Calculated properties

crystal	symmetry	case	functional	remark	result
(100) Al2Cu8Ga surface	No. 2	3.5 Å slab	PBEsol	-	E_vac − E_F 4.40 eV
Cu10MgSr	No. 47	neutral vacancy on the copper sublattice (site 5 of 5), 24-site supercell, all Δμ = 0 relative to the elemental phases	r2SCAN+SOC	doubtful: it includes the strain energy of another functional's geometry	ΔE_f 1.14 eV